compound & theory & remark & result \\
\hline
SiGe (Ge content 96.875%)/SiGe (Ge content 12.5%), strained to Si (001) & HSE06 + SOC & - & CBO (Si$_{0.875}$Ge$_{0.125}$ relative to Si$_{0.03125}$Ge$_{0.96875}$) -0.344 eV; VBO (Si$_{0.03125}$Ge$_{0.96875}$ relative to Si$_{0.875}$Ge$_{0.125}$) 0.883 eV; theoretical bandgap of Si$_{0.03125}$Ge$_{0.96875}$ 0.483 eV; theoretical bandgap of Si$_{0.875}$Ge$_{0.125}$ 1.02 eV \\
InAs/In$_{0.5625}$Ga$_{0.4375}$As$_{0.375}$Sb$_{0.625}$, strained to GaSb (001) & HSE06 + SOC & - & CBO (In$_{0.5625}$Ga$_{0.4375}$As$_{0.375}$Sb$_{0.625}$ relative to InAs) 0.447 eV; VBO (InAs relative to In$_{0.5625}$Ga$_{0.4375}$As$_{0.375}$Sb$_{0.625}$) -0.481 eV; theoretical bandgap of InAs 0.263 eV; theoretical bandgap of In$_{0.5625}$Ga$_{0.4375}$As$_{0.375}$Sb$_{0.625}$ 0.229 eV \\
Ba0.5Ca0.5Zr0.5Hf0.5O3/BaSnO3 on BaSnO3(001) & a dielectric-dependent hybrid + SOC & this method failed a lab check: barrier for electrons & CBO (BaSnO$_3$ relative to Ba$_{0.5}$Ca$_{0.5}$Zr$_{0.5}$Hf$_{0.5}$O$_3$) -2.82 eV \\
β-AlIn$_{0.5}$Ga$_{0.5}$O$_3$/β-(Al$_{0.75}$In$_{0.25}$)$_2$O$_3$, strained to β-Ga$_2$O$_3$ (−201) & a dielectric-dependent hybrid + SOC & - & CBO (β-(Al0.75In0.25)2O3 relative to β-AlIn0.5Ga0.5O3) 0.710 eV; theoretical bandgap of β-AlIn$_{0.5}$Ga$_{0.5}$O$_3$ 5.13 eV; theoretical bandgap of β-(Al0.75In0.25)2O3 6.11 eV \\
SiGe (Ge content 50%)/Ge, strained to Si (001) & HSE06 + SOC & - & CBO (Ge relative to Si$_{0.5}$Ge$_{0.5}$) 0.216 eV; VBO (Si$_{0.5}$Ge$_{0.5}$ relative to Ge) -0.541 eV; theoretical bandgap of Si$_{0.5}$Ge$_{0.5}$ 0.781 eV; theoretical bandgap of Ge 0.455 eV \\
ZnTe/HgCdS (Hg content 68.75%), strained to ZnTe (001) & HSE06 + SOC & - & CBO (Hg$_{0.6875}$Cd$_{0.3125}$S relative to ZnTe) -1.91 eV; VBO (ZnTe relative to Hg$_{0.6875}$Cd$_{0.3125}$S) 0.593 eV; theoretical bandgap of ZnTe 1.99 eV; theoretical bandgap of Hg$_{0.6875}$Cd$_{0.3125}$S 0.674 eV \\
Ge/In$_{0.0625}$Al$_{0.9375}$As$_{0.75}$P$_{0.125}$Sb$_{0.125}$, strained to GaAs (110) & HSE06 + SOC & this method failed a lab check: barrier for electrons & CBO (In$_{0.0625}$Al$_{0.9375}$As$_{0.75}$P$_{0.125}$Sb$_{0.125}$ relative to Ge) -0.0599 eV \\
AlGaN (Al content 18.75%)/InAlN (In content 12.5%), strained to GaN (0001) & HSE06 + SOC & - & CBO (In$_{0.125}$Al$_{0.875}$N relative to Al$_{0.1875}$Ga$_{0.8125}$N) 0.437 eV; theoretical bandgap of Al$_{0.1875}$Ga$_{0.8125}$N 3.57 eV; theoretical bandgap of In$_{0.125}$Al$_{0.875}$N 4.34 eV \\